DFT results

* diffusion of the pair of substitutional As and a vacancy on Si sites along the (103)[010] symmetric tilt grain boundary in C11b WSi2: RPBE (remark: not checked against measurements) defect segregation energy, E_seg, from the WSi2 bulk to the boundary (negative for attraction) -1.03 eV